We ran PET-OMAD-S (machine-learned potential) on rhombohedral TiAl4 [R-3m, #166] and found that its mean atomic volume is 16.2 A^3/atom.